Al4Cu2Co (space group C2/m, monoclinic)
functional: BEEF-vdW
N(E) within ~0.4 eV of EF: 0.541 states/eV per atom

Cu5Pt2Ge (space group Pbam, orthorhombic), neutral copper antisite on the germanium site (CuGe), 32-atom supercell
functional: DFT-r2SCAN
N(E) within ~0.4 eV of EF: 0.281 states/eV per atom